DFT results

formula	case	theory	remark	σ_ion (total, electron impact, 70 eV) [Å²]	σ_ion (total, electron impact, 100 eV) [Å²]	σ_ion (total, electron impact, 200 eV) [Å²]	σ_ion (total, electron impact, 500 eV) [Å²]	σ_ion (total, electron impact, 1000 eV) [Å²]
gaseous AsCl2	name: arsenic dichloride	binary-encounter-Bethe (BEB) theory on Hartree-Fock orbitals with an ωB97M-V threshold	not checked against measurements	9.82	9.29	7.05	3.98	2.37
gaseous B(SH)3	name: tris(sulfanyl)borane	binary-encounter-Bethe (BEB) theory on Hartree-Fock orbitals with an ωB97M-V threshold	not checked against measurements	13.2	12.4	9.32	5.23	3.11